Computed values

crystal  symmetry  system  method  remark  result
orthorhombic Mn-Fe-Ni compound MnFe2Ni3  Amm2  (110) face, 6.1 Å slab  BLYP  -  D(E) averaged from about 0.2 eV below to about 0.2 eV above EF 1.051 states/eV per atom; near-EF spin polarization -46.13 %; highest spin moment of any atom 3.642 μ_B
trigonal TaMo3Se6Te2  P3m1  Sb_Mo defect (site 2 of 3), substitution level 1/9  BEEF-vdW  -  D(E) averaged from about 0.4 eV below to about 0.4 eV above EF 0.339 states/eV per atom; near-EF spin polarization -0.94 %; highest spin moment of any atom 0.161 μ_B
tetragonal Pt-In compound PtIn5  I4/mcm  -  PET-MAD-S 1.6 (machine-learned potential)  without LO-TO splitting  highest-frequency Γ mode without LO–TO splitting 183 1/cm
Y3Cu2In3  P-62m  (10-10) surface, 19.4 Å film  DFT-PBEsol  -  specific surface energy 1.45 J/m^2
cubic beryllium telluride  F-43m  Fe_Be defect, substitution level 1/16  DFT-r2SCAN  -  lattice parameter along the a axis 5.688 angstrom; average nearest-neighbor distance at the 4-coordinate dopant site 2.596 angstrom; change in average atomic volume 1.622 %
Pt8In  I4/mmm  -  DFT-PBEsol  -  elastic stiffness constant C33 329.5 GPa; elastic stiffness constant C44 93.49 GPa; ν (Hill average) 0.370; polycrystalline longitudinal sound velocity 4.234 km/s; speed of sound (shear waves, polycrystal) 1.925 km/s; Debye temperature ΘD from the average sound velocity 259.6 K
trigonal potassium hexafluorotechnetate(IV)  P-3  Ba_K defect, substitution level 1/6  DFT-r2SCAN  -  lattice parameter along the a axis 5.784 angstrom; cell parameter along the c axis 4.522 angstrom; average nearest-neighbor distance at the 12-coordinate dopant site 2.818 angstrom; change in average atomic volume 0.245 %
triclinic Ge4Te3SSe4  P1  -  PBEsol+D3(BJ)  doubtful: it includes the strain energy of another functional's geometry  E_f -0.09 eV atom⁻¹
orthorhombic Pd7BiAs2 (palladium bismuth arsenide)  Fmmm  neutral V_Pd defect (10-fold site), calculated in a cell of 30 atoms  rev-vdW-DF2  -  D(E) averaged from about 0.4 eV below to about 0.4 eV above EF 0.483 states/eV per atom
Ti4Mo  I4/m  -  r²SCAN+rVV10  -  E_f -0.03 eV atom⁻¹
tetragonal YbFe4Ge2 (ytterbium iron germanide)  P4_2/mnm  (100) face, 7.1 Å slab  DFT-PBEsol  doubtful: the average over energy may be far from the value at the Fermi level itself, and can even change the other way  D(E) averaged from about 0.2 eV below to about 0.2 eV above EF 1.553 states/eV per atom
orthorhombic BaAuGe2 (barium gold germanide)  Cmcm  (001) face, 11.2 Å slab  DFT (LDA)  doubtful: it includes the strain energy of another functional's geometry  specific surface energy 0.99 J/m^2
Si4SOSe6  Cm  -  rVV10  doubtful: the cell and its end members may not have kept one structure  mixing enthalpy with respect to C2/m Si2SSe3 and C2/m Si2OSe3 -2.310 meV per atom
In3Ga3P2As4  P3m1  Si substituting for In (next to 4 P), 1 in 9  DFT-r2SCAN  -  lattice parameter along the a axis 4.092 angstrom; cell parameter along the c axis 20.15 angstrom; average nearest-neighbor distance at the 4-coordinate dopant site 2.283 angstrom; change in average atomic volume -1.413 %
triclinic HgAl2SeTe3  P1  Sb_Se defect, substitution level 1/5  DFT-r2SCAN  -  substitution energy E_sub 2.06 eV
tetragonal La2ScPd4Si3 (lanthanum scandium palladium silicide)  P-4m2  neutral V_Pd defect (site 3 of 3), calculated in a cell of 30 atoms  DFT-PBEsol  -  D(E) averaged from about 0.4 eV below to about 0.4 eV above EF 0.690 states/eV per atom
cubic Rb2NaYCl6 (rubidium sodium yttrium chloride)  Fm-3m  -  DFT-PBEsol  -  density 2.792 g cm⁻³; average nearest-neighbor distance ⟨dNN⟩ 2.832 angstrom; lattice parameter along the a axis 10.56 angstrom; average distance from Rb to its 12 nearest neighbors 3.735 angstrom
orthorhombic Ba4Pd2TeS  Imma  -  DFT-PBEsol  -  average volume per atom 35.4 Å^3/atom
beta-indium(II) selenide  -  Ti_In defect, substitution level 1/16  r²SCAN+D3(BJ)  -  M_tot per cell 0.993 μ_B; highest spin moment of any atom 0.830 μ_B
monoclinic Sc6As3SeS2  C2/m  neutral V_Sc defect (next to 3 As, 2 S and 1 Se), supercell size: 36 atoms, reference: pure elements  PET-OMAD-S (machine-learned potential)  -  formation enthalpy 2.82 eV
monoclinic Sc6Ge2PTe3  C2/m  (010) face, 17.7 Å slab  DFT-r2SCAN  -  D(E) averaged from about 0.2 eV below to about 0.2 eV above EF 0.349 states/eV per atom
monoclinic InAl2As3 (indium aluminum arsenide)  Cc  Ge_In defect, substitution level 1/8  DFT-PBEsol  doubtful  substitution energy E_sub 1.07 eV
orthorhombic ScCoP (scandium cobalt phosphide)  Pnma  (010) face, 3.7 Å slab  MACE-MPA-0 (machine-learned potential)  -  specific surface energy 1.81 J/m^2
Sc6Sn2O  Fm-3m  -  DFT-HSE06  -  theoretical band gap Eg 0.00 eV